[GGA-PBEsol] monoclinic Ni₃Sn₄ in C2/m (remark: not checked against measurements): squared Drude plasma energy (xx, along a) = 18.6 eV², squared Drude plasma energy (yy, along b) = 33.4 eV², squared Drude plasma energy (zz) = 20.8 eV²
[RPBE] orthorhombic Ta₃B₄ in Immm (remark: not checked against measurements): squared Drude plasma energy (along a) = 40.7 eV², squared Drude plasma energy (along b) = 33.1 eV², squared Drude plasma energy (along c) = 29.7 eV²
[r2SCAN+SOC] orthorhombic Pd₃Be in Cmcm (remark: not checked against measurements): squared Drude plasma energy (along a) = 37.2 eV², squared Drude plasma energy (along b) = 25.9 eV², squared Drude plasma energy (along c) = 20.7 eV²